Computed values

r2SCAN meta-GGA run on underdense amorphous InGaZnO4 of density 4.75 g/cm³, In atom (bonded to 5 O; 3.65 Å from the defect) at an O vacancy (charge 0; the missing O was bonded to 3 In; nearest metals In at 1.9 Å, In at 2.0 Å, In at 3.0 Å, Zn at 3.3 Å and In at 3.6 Å) (remark: such values missed their lab check, which had only other elements; a learned potential made the glass) finished: C_Q(¹¹⁵In) = 271 MHz, η (EFG) = 0.49
r2SCAN+rVV10+SOC run on substitutional Se on the Ge site in a freestanding puckered GeSe monolayer (remark: such values missed their lab check) finished: (2+/+) charge transition level above the VBM = -0.60 eV, (2+/+) charge transition level below the CBM = 2.17 eV, vacuum-aligned ε(+2/+1) = -5.57 eV